1. Bi2S2Se in R-3m, #166: r2SCAN+rVV10 (remark: without LO-TO splitting) highest optical phonon frequency at Γ 259 cm^-1
2. Y3AuO6 in P-1: DFT-r2SCAN (remark: without LO-TO splitting) highest optical phonon frequency at Γ 647 cm^-1